Simulation summary

DFT-r2SCAN predicts that MnTi4S8 (C2/m) has a nearest neighbours (Ti–S) of 2.39 Å and a nearest neighbours (Mn–S) of 2.52 Å.
DFT-r2SCAN predicts that La2Pt3AlSn4 (P-4m2) has a nearest neighbours (Pt–Sn) of 2.62 Å, a nearest neighbours (Al–Sn) of 2.74 Å and a nearest neighbours (La–Sn) of 3.42 Å.
DFT-r2SCAN gives Au4PbP10 (R3m) a nearest neighbours (P–P) of 2.19 Å, a nearest neighbours (Au–P) of 2.37 Å and a nearest neighbours (Pb–P) of 2.92 Å.
DFT-r2SCAN predicts that CrTi3S6 (P-31c) has a nearest neighbours (Ti–S) of 2.41 Å and a nearest neighbours (Cr–S) of 2.44 Å.
DFT-r2SCAN predicts that Y5In2Ge (I4/mcm) has a nearest neighbours (In–In) of 2.93 Å, a nearest neighbours (Y–In) of 3.12 Å and a nearest neighbours (Y–Ge) of 3.27 Å.
DFT-r2SCAN gives Sr2MgCu2 (P4/mbm) a nearest neighbours (Cu–Cu) of 2.45 Å, a nearest neighbours (Sr–Cu) of 3.19 Å and a nearest neighbours (Mg–Cu) of 3.20 Å.
DFT-r2SCAN predicts that SrCaPdAu (F-43m) has a nearest neighbours (Ca–Pd) of 3.17 Å, a nearest neighbours (Sr–Au) of 3.17 Å and a nearest neighbours (Sr–Pd) of 3.17 Å.
r²SCAN+rVV10 gives YbCmSe3 (Cmcm) a nearest neighbours (Yb–Se) of 2.73 Å and a nearest neighbours (Cm–Se) of 2.88 Å.
DFT-r2SCAN gives CeZn3As3 (Ama2) a nearest neighbours (Zn–As) of 2.39 Å and a nearest neighbours (Ce–As) of 3.00 Å.
DFT-r2SCAN gives Na2Zn3GeP4 (Cm) a nearest neighbours (Zn–P) of 2.27 Å, a nearest neighbours (Ge–P) of 2.35 Å and a nearest neighbours (Na–P) of 2.90 Å.
DFT-r2SCAN predicts that Sr2Np2O7 (P21/m) has a nearest neighbours (Np–O) of 1.94 Å and a nearest neighbours (Sr–O) of 2.49 Å.
r²SCAN+rVV10 predicts that KLiIrCl6 (P-31c) has a nearest neighbours (Ir–Cl) of 2.33 Å, a nearest neighbours (Li–Cl) of 2.51 Å and a nearest neighbours (K–Cl) of 3.07 Å.